Computed values

| Compound | Symmetry | Theory | Density of states N(E) averaged over approximately E$_{F}$ ± 0.4 eV [states/eV per atom] |
|---|---|---|---|
| Pt$_{6}$Te$_{5}$S | R32, No. 155 | DFT-LDA | 0.540 |
| Pt$_{3}$PbSb$_{2}$ | Cmcm, No. 63 | r2SCAN+rVV10+SOC | 0.439 |